DFT results

V8BaO21 (P-1) by HSE06 -> density 3.66 g/cm³, E_compound − E_competing phases 24 meV atom⁻¹
TiLa5Rb18Sb12O36 (C2/m) by HSE06 -> density 4.70 g/cm³, E_compound − E_competing phases 31 meV atom⁻¹